Task: estimate the rev-vdW-DF2 result for an ordered monolayer of the amine C12H27N (R-NH2 → RNH2*, R = dodecyl) on bare Al(111) (4.15 molecules per nm², 2 per cell) (remark: not checked against measurements).
Answer: surface work function prior to functionalisation 4.23 eV

Task: estimate the optB88-vdW on rev-vdW-DF2 geometries result for an ordered monolayer of the phosphonic acid C6H7O3P (R-PO(OH)2 → RPO3H* + ½ H2, R = phenyl) on bare Pt(111) surface (surface density 3.75 molecules per nm², 1 in each cell) (remark: not checked against measurements; noisy by about 0.05 eV).
Answer: surface work function prior to functionalisation 6.00 eV